Calculated properties

| crystal | system | functional | remark | adsorption energy (negative if bound) [eV] |
|---|---|---|---|---|
| Co(CO)4 on Si-terminated CoSi2(111) with 8.1 Cl atoms per nm² preadsorbed | A = 1.12 nm² | rev-vdW-DF2 | this method missed its lab check on clean surfaces; the surface itself rearranges | -0.34 |